{"formula": "cubic V3Mo", "sg": "Fm-3m", "case": "neutral vanadium vacancy (next to 4 Mo and 4 V), 32-atom cell", "xc": "LDA", "density of states N(E) averaged over approximately EF ± 0.4 eV [states/eV per atom]": 1.297}
{"formula": "tetragonal Bi2MoO6", "sg": "P42/mnm", "case": "Sb substitutional on Bi, 1 in 8", "xc": "r²SCAN", "remark": "doubtful", "cell length c [angstrom]": 10.44}